compound & symmetry & method & remark & formation energy [eV/atom] \\
\hline
Y$_{6}$Al$_{2}$C & Fm-3m & DFT-LDA & doubtful: it includes the strain energy of another functional's geometry & -0.33 \\
GeSi$_{6}$C & P3m1 & HSE06 hybrid DFT & - & 0.28 \\
Ge$_{2}$MnSe$_{4}$ & R-3m & HSE06 hybrid DFT & doubtful: it includes the strain energy of another functional's geometry & -0.37 \\
Ga$_{2}$B$_{2}$As$_{3}$Sb & R3m & DFT-LDA & - & 0.05 \\
Ba$_{2}$SeH$_{2}$ & I4/mmm & RPA@r²SCAN & - & -1.29 \\
TaZrCN & P63mc & r2SCAN meta-GGA & - & -1.20 \\
NbRu3 & I4/mmm & DFT (PBEsol) & - & -0.07 \\
Hf3ZrO2S2 & P3m1 & HSE06 hybrid DFT & doubtful: it includes the strain energy of another functional's geometry & -1.78 \\
TaPtNi$_{2}$ & I4/mmm & r2SCAN meta-GGA & - & -0.48 \\
Ba3MoO6 & C2/m & DFT-LDA & doubtful: it includes the strain energy of another functional's geometry & -2.90 \\
Y$_{3}$Au$_{3}$Ag$_{3}$AlGa$_{2}$ & Imm2 & HSE06 hybrid DFT & - & -0.56 \\
MgBe$_{2}$F$_{6}$ & P-31m & rMS-RPBEl & - & -2.98 \\